Relaxed structures from a DFT study of Zn on Ga's site at the threading mixed (a+c) dislocation in GaN (P63mc)

They can include metastable forms and reference structures, such as a clean host or a free molecule. Learned potentials proposed many of the starting structures, and made any amorphous part.

The host after the guest has left (336 Ga and 336 N atoms), relaxed in r2SCAN:
672
Lattice="19.2073 -19.3712 2.4399 18.9034 19.3712 -3.2153 0 0 10.3674" pbc="T T T"
N 16.951 11.997 -1.862
N 21.707 9.217 -1.765
N 20.167 11.986 -1.753
N 23.334 11.997 -1.789
N 15.477 14.849 -1.807
N 18.727 14.77 -1.658
N 21.921 14.764 -1.636
Ga 28.06 7.446 -1.485
Ga 13.675 10.17 -1.548
Ga 15.294 7.293 -1.376
Ga 26.448 10.165 -1.366
N 20.63 17.536 -1.435
N 17.453 17.574 -1.446
Ga 16.89 10.121 -1.27
Ga 15.336 12.952 -1.314
Ga 24.912 7.433 -1.18
Ga 23.296 10.163 -1.171
Ga 24.936 12.917 -1.184
Ga 26.633 4.736 -1.083
Ga 18.545 7.352 -1.13
Ga 21.756 7.391 -1.07
Ga 20.112 10.135 -1.141
Ga 18.571 12.901 -1.125
Ga 21.772 12.909 -1.086
Ga 17.154 15.702 -1
Ga 20.337 4.615 -0.896
Ga 23.513 4.653 -0.911
Ga 20.359 15.673 -0.939
Ga 28.6 2.13 -0.755
Ga 25.47 1.916 -0.663
Ga 19.084 18.453 -0.719
Ga 35.354 0.969 -0.645
Ga 32.244 1.256 -0.586
Ga 19.146 1.822 -0.611
Ga 22.308 1.866 -0.612
Ga 30.317 -0.48 -0.464
N 32.687 4.803 -0.536
Ga 21.063 -0.927 -0.283
Ga 24.225 -0.887 -0.302
Ga 27.368 -0.798 -0.312
N 7.082 4.643 -0.284
Ga 34.199 3.774 -0.163
Ga 31.001 4.066 -0.199
Ga 12.853 0.537 -0.124
N 10.354 4.577 -0.112
N 8.862 7.399 -0.063
Ga 26.217 -3.627 0.037
Ga 9.884 0.841 0.03
Ga 3.572 0.92 0.044
Ga 6.734 0.913 0.035
N 31.307 -4.385 0.128
N 10.522 10.211 0.102
N 12.118 7.327 0.222
Ga 16.794 -3.802 0.315
Ga 29.493 -3.541 0.259
Ga 5.447 3.697 0.257
Ga 8.655 3.665 0.329
Ga 28.024 -6.371 0.366
N 13.715 4.411 0.406
N 13.72 10.183 0.425
Ga 7.211 6.471 0.45
N 28.053 7.379 0.455
Ga 11.927 3.576 0.559
Ga 10.428 6.415 0.64
N 15.328 7.285 0.597
N 26.422 10.155 0.576
Ga 31.273 -6.283 0.731
N 12.201 -4.774 0.717
N 16.916 10.124 0.696
N 15.374 12.969 0.653
Ga 15.397 -6.59 0.821
N 18.567 7.331 0.833
N 24.914 7.404 0.766
N 20.116 10.134 0.816
N 23.284 10.161 0.78
N 18.572 12.916 0.834
N 24.899 12.937 0.764
N 10.64 -7.438 0.876
N 17.133 4.506 0.938
N 26.68 4.663 0.866
N 21.767 7.373 0.884
Ga 12.08 9.208 0.869
N 21.751 12.926 0.867
N 33.479 -1.644 1.01
N 23.546 4.622 1.039
Ga 13.672 6.29 1.021
Ga 29.677 6.473 0.968
N 17.133 15.726 0.96
N 20.325 15.703 1.017
N 20.372 4.582 1.064
Ga 28.039 9.228 1.053
Ga 13.692 12.059 1.076
N 7.547 -7.385 1.238
Ga 13.844 -4.068 1.178
N 28.627 1.961 1.201
Ga 15.274 9.177 1.194
N 19.044 18.492 1.234
Ga 12.274 -6.587 1.324
N 9.224 -4.666 1.263
Ga 33.128 -3.528 1.253
N 35.353 1.035 1.316
N 19.174 1.78 1.349
N 22.339 1.834 1.346
N 25.5 1.868 1.298
N 30.065 4.457 1.329
Ga 26.527 6.514 1.343
N 32.218 1.368 1.351
N 16.016 1.634 1.36
Ga 16.952 6.401 1.413
Ga 18.509 9.201 1.411
Ga 24.885 9.243 1.352
Ga 16.932 11.982 1.354
Ga 23.341 11.99 1.444
Ga 15.449 14.799 1.403
Ga 10.694 -9.241 1.492
N 6.158 -4.606 1.494
N 30.294 -0.521 1.463
Ga 23.38 6.48 1.541
Ga 21.717 9.226 1.465
Ga 20.157 11.977 1.473
N 11.204 -1.986 1.561
N 27.376 -0.874 1.639
Ga 15.615 3.506 1.598
Ga 28.203 3.751 1.592
Ga 20.192 6.452 1.562
Ga 18.703 14.745 1.563
Ga 21.903 14.746 1.593
N 8.059 -1.85 1.68
N 14.768 -1.365 1.707
N 17.908 -1.06 1.729
N 21.087 -0.966 1.674
N 24.249 -0.926 1.654
Ga 35.143 -0.85 1.741
Ga 25.158 3.728 1.711
Ga 9.163 -6.505 1.776
Ga 10.83 -3.824 1.844
N 4.896 -1.831 1.756
N 12.836 0.567 1.806
Ga 18.817 3.652 1.757
Ga 22.008 3.699 1.789
N 34.086 3.883 1.772
Ga 17.431 17.533 1.779
Ga 20.603 17.512 1.792
Ga 32.114 -0.568 1.904
N 19.876 -3.751 2.023
N 23.036 -3.713 1.953
N 26.243 -3.68 1.999
N 3.596 0.944 1.999
N 6.759 0.94 1.99
N 9.899 0.882 1.981
Ga 27.141 0.999 2.027
Ga 30.341 1.465 2.045
N 23.075 -14.723 2.114
Ga 7.766 -3.708 2.131
Ga 17.675 0.827 2.113
Ga 20.811 0.91 2.093
Ga 23.97 0.949 2.072
Ga 33.848 2.028 2.111
N 19.912 -14.72 2.171
N 24.829 -11.966 2.247
N 21.623 -6.488 2.187
N 24.817 -6.46 2.175
N 29.517 -3.555 2.209
N 5.468 3.721 2.215
N 16.81 -14.661 2.34
N 21.631 -11.979 2.257
N 20.092 -9.246 2.346
N 23.269 -9.224 2.256
N 26.488 -9.194 2.321
N 28.059 -6.394 2.331
N 16.771 -3.886 2.252
Ga 4.629 -3.69 2.252
Ga 14.657 0.575 2.254
N 8.685 3.7 2.292
N 18.476 -11.967 2.404
N 18.473 -6.539 2.364
Ga 19.559 -1.886 2.446
Ga 22.72 -1.842 2.397
Ga 25.881 -1.802 2.401
Ga 29.056 -1.664 2.385
Ga 12.883 -1.405 2.406
Ga 9.707 -1.004 2.383
Ga 6.521 -0.93 2.447
N 7.232 6.49 2.411
Ga 19.616 -18.453 2.513
Ga 16.395 -2.038 2.534
Ga 3.347 -0.922 2.484
N 11.96 3.596 2.517
N 30.77 4.031 2.546
N 16.934 -9.256 2.597
N 10.463 6.432 2.607
Ga 21.482 -15.683 2.711
N 15.334 -11.93 2.699
N 31.34 -6.288 2.709
Ga 21.494 -4.624 2.693
Ga 24.67 -4.587 2.677
Ga 11.565 1.699 2.715
Ga 2.046 1.849 2.723
Ga 8.387 1.818 2.722
Ga 5.214 1.852 2.705
Ga 32.537 4.715 2.692
Ga 18.351 -15.676 2.813
Ga 23.223 -12.906 2.843
Ga 23.237 -7.372 2.843
N 15.334 -6.565 2.76
Ga 27.931 -4.493 2.809
N 12.115 9.2 2.842
Ga 20.062 -12.918 2.921
Ga 21.696 -10.153 2.927
Ga 24.875 -10.123 2.908
Ga 20.088 -7.412 2.943
Ga 26.444 -7.324 2.904
Ga 18.389 -4.686 2.855
Ga 7.099 4.615 2.937
N 29.477 6.641 2.897
Ga 28.084 -10.11 3.037
N 13.776 -9.251 2.992
N 13.724 -3.784 2.995
N 13.733 6.3 2.999
N 27.943 9.283 2.991
Ga 16.934 -12.887 3.131
Ga 18.549 -10.164 3.097
Ga 29.678 -7.269 3.144
Ga 10.359 4.533 3.1
N 13.715 12.069 3.05
N 12.182 -11.937 3.173
Ga 16.966 -7.443 3.221
N 33.114 -3.531 3.206
Ga 8.849 7.382 3.153
N 15.304 9.174 3.166
N 12.208 -6.534 3.263
Ga 15.316 -4.726 3.322
N 26.42 6.489 3.284
N 24.841 9.237 3.299
Ga 10.487 10.198 3.314
N 16.953 11.994 3.321
Ga 15.41 -10.149 3.418
N 10.635 -9.222 3.431
Ga 31.355 -4.42 3.364
N 16.974 6.38 3.379
Ga 12.078 7.301 3.432
N 18.52 9.196 3.373
N 21.704 9.216 3.418
N 20.168 11.985 3.43
N 23.333 11.998 3.394
N 15.481 14.838 3.375
Ga 13.833 -12.824 3.52
N 15.539 3.519 3.533
N 28.031 3.733 3.488
N 20.173 6.427 3.519
N 23.324 6.448 3.491
N 18.729 14.766 3.525
N 21.922 14.763 3.547
Ga 13.756 4.42 3.644
Ga 13.675 10.168 3.636
Ga 13.833 -7.455 3.655
N 9.104 -6.47 3.718
N 35.107 -0.816 3.692
N 18.764 3.62 3.715
N 21.935 3.652 3.742
N 25.038 3.672 3.656
Ga 29.512 4.903 3.685
Ga 27.975 7.518 3.699
N 20.633 17.534 3.748
N 17.458 17.565 3.737
Ga 12.258 -10.139 3.845
N 10.734 -3.742 3.779
N 32.077 -0.57 3.835
Ga 15.292 7.293 3.807
Ga 26.432 10.187 3.817
Ga 16.89 10.12 3.914
Ga 15.338 12.947 3.87
Ga 12.347 -4.734 3.963
N 20.756 0.859 4.047
N 23.91 0.893 4.027
N 27.092 0.967 3.986
N 30.315 1.407 3.997
Ga 24.891 7.434 4.005
Ga 20.109 10.135 4.042
Ga 23.29 10.164 4.013
Ga 24.932 12.925 3.999
Ga 10.706 -7.429 4.12
N 7.7 -3.663 4.076
N 17.625 0.787 4.062
N 33.853 2.085 4.052
Ga 26.548 4.731 4.122
Ga 18.541 7.352 4.053
Ga 21.746 7.392 4.114
Ga 18.572 12.899 4.058
Ga 21.771 12.909 4.097
N 4.581 -3.656 4.203
Ga 33.464 -1.73 4.228
N 14.62 0.548 4.187
Ga 17.081 4.556 4.15
Ga 17.155 15.695 4.183
Ga 20.359 15.672 4.244
N 28.985 -1.741 4.337
N 12.829 -1.33 4.342
N 9.649 -0.954 4.343
Ga 20.327 4.614 4.287
Ga 23.488 4.649 4.272
N 19.509 -1.94 4.401
N 22.669 -1.893 4.351
N 25.836 -1.851 4.355
N 3.299 -0.884 4.438
N 6.465 -0.886 4.403
N 19.631 -18.419 4.469
Ga 7.582 -7.402 4.473
Ga 9.254 -4.696 4.505
N 16.394 -2.114 4.485
Ga 35.351 0.974 4.543
Ga 25.461 1.91 4.524
Ga 28.591 2.087 4.454
Ga 19.086 18.45 4.463
N 21.446 -4.664 4.645
N 24.644 -4.619 4.636
Ga 32.24 1.24 4.594
Ga 15.99 1.71 4.582
Ga 19.143 1.822 4.573
Ga 22.303 1.864 4.573
N 32.562 4.789 4.649
N 21.489 -15.658 4.665
Ga 6.154 -4.628 4.728
Ga 30.315 -0.485 4.738
N 11.503 1.781 4.673
N 2.003 1.888 4.675
N 5.172 1.891 4.66
N 8.348 1.866 4.679
N 18.323 -15.638 4.764
N 23.231 -12.889 4.798
N 23.22 -7.386 4.798
N 18.316 -4.741 4.8
N 27.924 -4.539 4.78
Ga 11.152 -2.075 4.793
N 20.05 -12.9 4.87
N 21.682 -10.15 4.879
N 24.881 -10.12 4.866
N 20.046 -7.43 4.89
N 26.45 -7.339 4.868
Ga 8.028 -1.885 4.906
Ga 14.739 -1.284 4.944
Ga 21.062 -0.929 4.901
Ga 24.222 -0.893 4.882
Ga 27.361 -0.813 4.877
N 7.081 4.643 4.899
N 18.514 -10.161 5.042
N 28.108 -10.11 5.003
Ga 4.869 -1.856 4.984
Ga 17.887 -0.998 4.95
Ga 34.156 3.797 4.973
N 16.895 -12.857 5.074
N 29.714 -7.286 5.118
Ga 12.852 0.536 5.06
N 10.354 4.577 5.071
N 8.861 7.399 5.12
Ga 18.094 -17.502 5.226
N 16.901 -7.469 5.164
Ga 23.012 -3.68 5.181
Ga 26.215 -3.634 5.222
Ga 9.884 0.84 5.213
Ga 3.572 0.919 5.227
Ga 6.735 0.911 5.219
Ga 23.102 -14.75 5.343
N 15.204 -4.81 5.259
N 31.307 -4.39 5.312
Ga 19.864 -3.713 5.256
N 10.522 10.212 5.286
Ga 19.941 -14.754 5.406
N 15.353 -10.156 5.359
Ga 21.623 -6.464 5.42
Ga 24.801 -6.432 5.402
Ga 29.494 -3.542 5.445
Ga 5.445 3.697 5.44
N 12.117 7.327 5.406
N 13.728 -12.807 5.457
Ga 21.655 -11.991 5.489
Ga 24.837 -11.976 5.472
Ga 23.274 -9.216 5.486
Ga 26.474 -9.189 5.543
Ga 28.024 -6.372 5.55
Ga 16.795 -3.8 5.497
Ga 8.655 3.665 5.512
Ga 16.822 -14.7 5.585
Ga 18.514 -11.989 5.642
Ga 20.116 -9.241 5.583
N 13.765 -7.472 5.595
Ga 18.495 -6.512 5.605
N 13.715 4.411 5.589
N 29.499 4.876 5.565
Ga 7.21 6.471 5.634
N 27.929 7.516 5.625
N 13.719 10.184 5.609
Ga 11.926 3.576 5.742
Ga 31.169 4.061 5.67
N 12.193 -10.114 5.784
Ga 16.98 -9.269 5.839
Ga 10.427 6.415 5.824
N 15.326 7.286 5.781
N 26.389 10.203 5.763
N 15.372 12.97 5.838
Ga 15.379 -11.976 5.944
Ga 31.272 -6.286 5.915
N 12.202 -4.77 5.901
N 16.913 10.125 5.879
N 24.886 12.955 5.948
Ga 15.398 -6.587 6.003
Ga 29.586 6.701 6.042
N 18.561 7.333 6.016
N 24.874 7.429 5.95
N 20.109 10.137 5.999
N 23.268 10.174 5.962
N 18.57 12.917 6.018
N 10.638 -7.429 6.06
N 17.128 4.506 6.121
N 26.553 4.715 6.053
N 21.751 7.378 6.068
Ga 12.079 9.209 6.053
N 21.745 12.932 6.05
N 17.132 15.724 6.144
Ga 13.84 -9.264 6.229
N 33.484 -1.668 6.188
N 20.358 4.583 6.247
N 23.51 4.626 6.225
Ga 13.67 6.29 6.205
N 20.323 15.704 6.201
Ga 28.001 9.305 6.261
Ga 13.691 12.061 6.26
Ga 12.254 -11.899 6.424
N 7.541 -7.372 6.416
N 9.224 -4.661 6.446
Ga 13.845 -4.064 6.36
Ga 33.131 -3.541 6.435
N 28.653 2.035 6.394
Ga 15.272 9.177 6.378
N 19.043 18.491 6.418
Ga 12.274 -6.582 6.507
N 35.388 1.014 6.497
N 32.301 1.272 6.52
N 16.015 1.635 6.543
N 19.172 1.78 6.532
N 22.337 1.835 6.531
N 25.501 1.885 6.483
Ga 26.486 6.56 6.536
Ga 24.867 9.262 6.537
Ga 16.93 11.983 6.538
Ga 28.144 3.847 6.62
Ga 16.948 6.402 6.597
Ga 18.505 9.202 6.595
Ga 21.709 9.23 6.649
Ga 23.334 11.999 6.628
Ga 15.448 14.8 6.588
Ga 10.681 -9.23 6.674
N 6.157 -4.602 6.676
N 11.204 -1.984 6.744
N 30.293 -0.496 6.656
Ga 20.183 6.453 6.747
Ga 23.36 6.485 6.725
Ga 20.153 11.979 6.657
Ga 18.702 14.745 6.747
N 24.248 -0.923 6.836
N 27.376 -0.846 6.824
Ga 15.61 3.506 6.782
Ga 21.901 14.749 6.777
N 4.897 -1.83 6.939
N 8.059 -1.848 6.864
N 14.769 -1.364 6.89
N 17.909 -1.059 6.912
N 21.087 -0.966 6.858
Ga 35.144 -0.863 6.919
Ga 18.809 3.652 6.942
Ga 25.118 3.739 6.911
N 34.175 3.851 6.906
Ga 9.159 -6.498 6.958
Ga 10.83 -3.822 7.027
N 12.836 0.567 6.99
Ga 21.989 3.698 6.975
Ga 17.431 17.532 6.961
Ga 20.602 17.513 6.975
N 23.037 -3.711 7.137
Ga 32.111 -0.591 7.089
N 18.054 -17.457 7.178
N 19.877 -3.751 7.207
N 26.245 -3.669 7.184
N 3.601 0.942 7.182
N 6.761 0.94 7.173
N 9.899 0.882 7.165
Ga 27.173 1.04 7.204
Ga 30.443 1.602 7.233
N 23.072 -14.723 7.297
Ga 7.765 -3.706 7.314
Ga 17.674 0.827 7.296
Ga 20.81 0.908 7.277
Ga 23.977 0.951 7.252
Ga 33.885 2.004 7.279
N 19.904 -14.72 7.355
N 21.63 -11.979 7.44
N 24.829 -11.966 7.431
N 23.27 -9.223 7.44
N 21.624 -6.487 7.371
N 24.818 -6.456 7.36
N 16.773 -3.882 7.435
Ga 4.628 -3.688 7.435
N 29.517 -3.545 7.392
Ga 14.657 0.575 7.437
N 5.473 3.721 7.398
N 16.79 -14.652 7.522
N 20.092 -9.246 7.53
N 26.488 -9.193 7.505
N 18.473 -6.539 7.548
N 28.059 -6.39 7.515
N 8.687 3.7 7.475
N 31.117 3.67 7.459
N 18.472 -11.967 7.587
Ga 19.56 -1.886 7.63
Ga 22.722 -1.84 7.581
Ga 25.887 -1.787 7.582
Ga 29.06 -1.643 7.56
Ga 12.884 -1.406 7.59
Ga 9.708 -1.003 7.566
Ga 6.522 -0.929 7.631
N 7.234 6.49 7.594
Ga 19.614 -18.451 7.696
Ga 16.396 -2.036 7.718
Ga 3.348 -0.922 7.667
N 11.96 3.596 7.7
N 16.934 -9.256 7.781
N 10.464 6.433 7.791
Ga 21.477 -15.682 7.893
N 15.327 -11.935 7.886
N 15.34 -6.556 7.943
N 31.339 -6.286 7.893
Ga 21.495 -4.623 7.876
Ga 24.673 -4.582 7.86
Ga 11.566 1.699 7.898
Ga 2.053 1.848 7.905
Ga 8.388 1.818 7.906
Ga 5.216 1.852 7.889
Ga 32.709 4.662 7.893
N 29.527 6.596 7.947
Ga 18.337 -15.673 7.993
Ga 23.222 -12.906 8.026
Ga 23.239 -7.37 8.027
Ga 18.39 -4.686 8.039
Ga 27.933 -4.486 7.991
N 12.116 9.201 8.026
Ga 20.059 -12.918 8.103
Ga 21.696 -10.153 8.111
Ga 24.875 -10.123 8.092
Ga 20.088 -7.411 8.127
Ga 26.445 -7.322 8.088
Ga 7.101 4.616 8.121
Ga 28.084 -10.11 8.221
N 13.785 -9.23 8.171
N 13.727 -3.778 8.178
N 13.734 6.3 8.183
N 27.965 9.244 8.201
N 13.715 12.072 8.234
Ga 16.932 -12.884 8.319
Ga 18.549 -10.164 8.28
Ga 29.678 -7.267 8.328
Ga 10.36 4.533 8.284
Ga 8.85 7.383 8.337
N 12.202 -11.865 8.355
Ga 16.966 -7.442 8.405
N 12.212 -6.524 8.447
N 33.114 -3.531 8.392
N 15.305 9.174 8.35
Ga 15.318 -4.72 8.505
Ga 31.353 -4.416 8.546
Ga 29.756 4.772 8.457
N 26.449 6.503 8.478
N 24.846 9.237 8.482
Ga 10.488 10.199 8.497
Ga 15.408 -10.146 8.599
N 10.627 -9.201 8.619
N 28.116 3.793 8.583
N 16.977 6.38 8.563
Ga 12.079 7.302 8.616
N 18.522 9.196 8.557
Ga 13.816 -12.807 8.698
N 15.542 3.52 8.717
N 20.179 6.428 8.704
N 23.338 6.452 8.676
Ga 13.84 -7.44 8.839
Ga 13.758 4.421 8.829
N 9.099 -6.458 8.903
N 35.106 -0.821 8.873
N 18.771 3.621 8.9
N 21.953 3.658 8.93
N 25.084 3.693 8.859
Ga 12.27 -10.087 9.04
N 10.734 -3.737 8.964
N 32.078 -0.562 9.031
Ga 12.349 -4.726 9.147
N 17.627 0.788 9.246
N 20.76 0.861 9.23
N 23.918 0.901 9.208
N 27.107 0.996 9.162
N 30.327 1.425 9.187
N 33.864 2.085 9.233
Ga 10.705 -7.41 9.303
N 7.698 -3.657 9.261
Ga 17.085 4.556 9.335
N 4.576 -3.649 9.387
Ga 33.463 -1.727 9.411
N 14.621 0.548 9.371
N 22.673 -1.889 9.535
N 25.841 -1.838 9.537
N 28.984 -1.732 9.515
N 12.829 -1.328 9.526
N 9.648 -0.951 9.527
N 19.51 -1.939 9.584
N 3.297 -0.881 9.621
N 6.464 -0.883 9.587
N 19.645 -18.425 9.651
Ga 7.568 -7.371 9.663
Ga 9.253 -4.687 9.69
N 16.393 -2.114 9.669
N 21.501 -15.66 9.847
N 21.447 -4.662 9.828
N 24.647 -4.614 9.819
Ga 15.991 1.711 9.766
N 5.172 1.892 9.844
N 18.357 -15.645 9.942
Ga 6.149 -4.616 9.914
N 11.504 1.782 9.857
N 2.003 1.889 9.859
N 8.348 1.867 9.863
N 23.234 -12.889 9.981
N 24.882 -10.119 10.05
N 23.221 -7.384 9.982
N 18.316 -4.741 9.984
N 27.925 -4.535 9.963
Ga 11.151 -2.071 9.978
N 20.056 -12.9 10.053
N 21.684 -10.149 10.062
N 20.046 -7.429 10.074
N 26.45 -7.337 10.052
Ga 8.027 -1.881 10.091
Ga 14.739 -1.284 10.128
Ga 17.888 -0.998 10.134
N 18.517 -10.161 10.225
N 28.109 -10.109 10.187
Ga 4.867 -1.851 10.168
N 16.908 -12.862 10.261
N 16.9 -7.471 10.347
N 29.714 -7.284 10.302
Ga 18.111 -17.508 10.407
N 15.202 -4.813 10.442
Ga 19.864 -3.712 10.439
Ga 23.013 -3.677 10.364
Ga 23.109 -14.75 10.526
N 15.354 -10.162 10.54
Ga 19.96 -14.755 10.589
N 13.749 -12.85 10.633
Ga 21.624 -6.462 10.603
Ga 24.802 -6.429 10.585
Ga 21.66 -11.99 10.673
Ga 24.839 -11.975 10.656
Ga 23.275 -9.214 10.669
Ga 26.474 -9.187 10.726
Ga 16.869 -14.711 10.763
Ga 18.522 -11.988 10.827
Ga 20.118 -9.24 10.767
N 13.764 -7.48 10.78
Ga 18.495 -6.513 10.789
N 12.205 -10.137 10.979
Ga 16.98 -9.272 11.022
Ga 15.387 -11.983 11.125
Ga 13.846 -9.272 11.42
Ga 12.272 -11.942 11.597
N 18.058 -17.459 12.361
